Computed values

- cubic Y2O3 in Ia-3, F on O's site next to a vacancy of O, charge 0, spin 1/2, about C1 symmetry, nucleus: Y with 6 O at 2.24 to 2.36 Å, 3.76 Å from the atom with the most spin: PBEsol on HSE06 geometries (remark: hardly checked against measurements for such a metal; the orbital term is left out, and may be large; the isotropic part lacks core polarization) isotropic ⁸⁹Y hyperfine coupling a -10.6 MHz, axial ⁸⁹Y hyperfine coupling b (A∥ = a + 2b) -1.91 MHz